Calculated properties

DFT-HSE06 predicts that an antimony dopant on a tantalum site in orthorhombic TaPd2 (No. 71) (1 in 9) (remark: doubtful: it includes the strain energy of another functional's geometry) has an energy of substitution of 0.40 eV.